Task: estimate the PBEsol result for Cu5Ni3 (Fmmm, #69).
Answer: volume 10.9 Å³/atom

Task: estimate the HSE06 result for BaTeSe2 (C2/c, #15) (remark: doubtful: it includes the strain energy of another functional's geometry).
Answer: formation energy -1.12 eV/atom